Simulation summary

Crystal & Symmetry & Functional & Largest spin moment on one atom [μB] \\
\hline
CoPt$_4$Ni$_4$ & I4/mmm & HSE12 & 2.423 \\
MgVO$_2$ & C2/m & r2SCAN & 2.278 \\